Simulation summary

## Br atom elimination from RuBr2(CO)4 upon gas-phase electron capture to leave the RuBr(CO)4⁻ anion
PBE0-D3(BJ)//ωB97X-D3(BJ) results
remark: not checked against measurements
thermochemical threshold energy at 0 K: -0.18 eV

## dissociative attachment reaction e⁻ + [GaI3]2(g) → GaI3⁻(g) + GaI3(g)
B2GP-PLYP-D3(BJ)//ωB97X-D3(BJ) results
remark: not checked against measurements
thermochemical threshold energy at 0 K: -1.07 eV

## gas-phase ion-pair formation e⁻ + Ti(NEtMe) → Ti⁻ + NEtMe⁺ (rearranged) + e⁻
PBE0-D3(BJ)//ωB97X-D3(BJ) results
remark: not checked against measurements; a ground state's spin is unsure
thermochemical threshold energy at 0 K: 7.97 eV

## gas-phase dissociative ionization e⁻ + Nb(NtBu)H → Nb(NtBu) + H⁺ + 2 e⁻
r²SCAN-D4//ωB97X-D3(BJ) results
remark: not checked against measurements
thermochemical threshold energy at 0 K: 16.37 eV

## gas-phase dissociative electron attachment e⁻ + Ru(C2Me2)(CO)4 → Ru(CO)4⁻ + MeC≡CMe, C2Me2: 2-butyne
PBE0-D3(BJ)//ωB97X-D3(BJ) results
remark: not checked against measurements
thermochemical threshold energy at 0 K: -0.82 eV

## gas-phase dissociative electron attachment e⁻ + c-C6H12 → C6H11 (SMILES [CH]1CCCCC1) + H⁻, parent molecule: cyclohexane
B2GP-PLYP-D3(BJ)//ωB97X-D3(BJ) results
remark: not checked against measurements
thermochemical threshold energy at 0 K: 3.59 eV

## the gas-phase dissociative electron attachment e⁻ + IrBr(CO)3 → Ir(CO)3 + Br⁻
CCSD(T)//ωB97X-D3(BJ) results
remark: not checked against measurements
thermochemical threshold energy at 0 K: 0.28 eV

## the gas-phase dissociative ionization e⁻ + ZnCl(OAc) → Zn(OAc) + Cl⁺ + 2 e⁻
PBE0-D3(BJ)//ωB97X-D3(BJ) results
remark: not checked against measurements
thermochemical threshold energy at 0 K: 17.35 eV

## the gas-phase dissociative electron attachment e⁻ + InCl2(OCH2CF3) → InCl2 + OCH2CF3⁻
PBE0-D3(BJ)//ωB97X-D3(BJ) results
remark: not checked against measurements
thermochemical threshold energy at 0 K: 0.56 eV

## gas-phase ion-pair dissociation e⁻ + LaCl2Br → LaCl2⁺ + Br⁻ + e⁻
B2GP-PLYP-D3(BJ)//ωB97X-D3(BJ) results
remark: not checked against measurements
thermochemical threshold energy at 0 K: 7.38 eV

## the gas-phase ion-pair formation e⁻ + RuCl2(CO) → RuCl(CO)⁺ + Cl⁻ + e⁻
r²SCAN-D4//ωB97X-D3(BJ) results
remark: not checked against measurements
thermochemical threshold energy at 0 K: 8.59 eV

## the gas-phase ion-pair formation e⁻ + MeSO3H → CH2SO2OH⁺ (as loosely held pieces) + H⁻ + e⁻, parent molecule: methanesulfonic acid
r²SCAN-D4//ωB97X-D3(BJ) results
remark: not checked against measurements; DFT may falsely share the charge between the ion's pieces
thermochemical threshold energy at 0 K: 10.69 eV

## electron-induced cleavage of a free MoO2Cl(OH) molecule into neutral MoO2Cl, the OH⁺ fragment ion and 2 outgoing electrons
B2GP-PLYP-D3(BJ)//ωB97X-D3(BJ) results
remark: not checked against measurements
thermochemical threshold energy at 0 K: 17.61 eV

## the gas-phase dissociative ionization e⁻ + Se(vinyl)2 → Se(vinyl)⁺ (rearranged) + C2H3 + 2 e⁻
B2GP-PLYP-D3(BJ)//ωB97X-D3(BJ) results
remark: not checked against measurements; a ground state's spin is unsure
thermochemical threshold energy at 0 K: 11.48 eV

## the gas-phase dissociative ionization e⁻ + ZnEt2(OMe2) → ZnEt2 + Me2O⁺ + 2 e⁻
B2GP-PLYP-D3(BJ)//ωB97X-D3(BJ) results
remark: not checked against measurements
thermochemical threshold energy at 0 K: 10.11 eV

## gas-phase ion-pair dissociation e⁻ + RuOCl2 → RuCl2⁺ + O⁻ + e⁻
ωB97M-V//ωB97X-D3(BJ) results
remark: not checked against measurements; unsure, as CCSD(T) disagrees; a ground state's spin is unsure
thermochemical threshold energy at 0 K: 12.35 eV

## the gas-phase dissociative ionization e⁻ + CF3OH → CF3⁺ + OH + 2 e⁻, parent molecule: trifluoromethanol
r²SCAN-D4//ωB97X-D3(BJ) results
thermochemical threshold energy at 0 K: 13.73 eV

## gas-phase dissociative electron attachment e⁻ + AcOtBu → tBu⁻ + OAc, parent molecule: tert-butyl acetate
B2GP-PLYP-D3(BJ)//ωB97X-D3(BJ) results
remark: not checked against measurements
thermochemical threshold energy at 0 K: 3.79 eV

## the gas-phase dissociative ionization e⁻ + Zr(OH)4 → Zr(OH)3 + OH⁺ + 2 e⁻
CCSD(T)//ωB97X-D3(BJ) results
remark: not checked against measurements
thermochemical threshold energy at 0 K: 18.34 eV

## gas-phase ion-pair formation e⁻ + Ru(allyl)(cod) → Ru(cod)⁺ + allyl⁻ + e⁻, cod: 1,5-cyclooctadiene
PBE0-D3(BJ)//ωB97X-D3(BJ) results
remark: not checked against measurements
thermochemical threshold energy at 0 K: 8.39 eV

## dissociation of an isolated SnF(OH)3 molecule into Sn(OH)3 and F⁻ upon capture of a free electron
PBE0-D3(BJ)//ωB97X-D3(BJ) results
remark: not checked against measurements
thermochemical threshold energy at 0 K: 1.42 eV

## electron-impact ion-pair formation from gas-phase InH2(NiPr2) yielding InH2⁻ and rearranged NiPr2⁺
PBE0-D3(BJ)//ωB97X-D3(BJ) results
remark: not checked against measurements
thermochemical threshold energy at 0 K: 6.37 eV

## the gas-phase ion-pair formation e⁻ + MoF3Cl3 → MoF2Cl3⁺ + F⁻ + e⁻
CCSD(T)//ωB97X-D3(BJ) results
remark: not checked against measurements; some of this molecule's thresholds have a large triples correction
thermochemical threshold energy at 0 K: 9.02 eV

## H atom elimination from C6HF5 upon gas-phase electron capture to leave the C6F5⁻ anion, parent molecule: pentafluorobenzene
r²SCAN-D4//ωB97X-D3(BJ) results
remark: not checked against measurements
thermochemical threshold energy at 0 K: 1.85 eV

## process e⁻ + ZnCl2(CO) → ZnCl2⁻ + CO (DEA, gas phase)
PBE0-D3(BJ)//ωB97X-D3(BJ) results
remark: not checked against measurements
thermochemical threshold energy at 0 K: -0.96 eV

## gas-phase ion-pair dissociation e⁻ + SnFCl → SnF⁺ + Cl⁻ + e⁻
CCSD(T)//ωB97X-D3(BJ) results
remark: not checked against measurements
thermochemical threshold energy at 0 K: 7.73 eV

## As–H bond cleavage on electron attachment to gas-phase AsH giving H⁻ and neutral As
ωB97M-V//ωB97X-D3(BJ) results
remark: not checked against measurements
thermochemical threshold energy at 0 K: 2.01 eV

## gas-phase dissociative electron attachment e⁻ + InMe(SMe) → In(SMe) + CH3⁻
r²SCAN-D4//ωB97X-D3(BJ) results
remark: not checked against measurements
thermochemical threshold energy at 0 K: 0.98 eV

## Co(CO)⁺ + Cl + 2e⁻ channel in electron ionization of gaseous CoCl(CO)
r²SCAN-D4//ωB97X-D3(BJ) results
remark: not checked against measurements
thermochemical threshold energy at 0 K: 11.97 eV

## gas-phase dissociative electron attachment e⁻ + TiEtCl → TiEt + Cl⁻
r²SCAN-D4//ωB97X-D3(BJ) results
remark: not checked against measurements
thermochemical threshold energy at 0 K: 1.49 eV

## gas-phase dissociative ionization e⁻ + MoCpCl(CO) → MoCpCl + CO⁺ + 2 e⁻
ωB97M-V//ωB97X-D3(BJ) results
remark: not checked against measurements
thermochemical threshold energy at 0 K: 15.47 eV

## the gas-phase dissociative ionization e⁻ + YI2(OH) → YI(OH) + I⁺ + 2 e⁻
CCSD(T)//ωB97X-D3(BJ) results
remark: not checked against measurements; includes a large, rough spin-orbit shift
thermochemical threshold energy at 0 K: 14.14 eV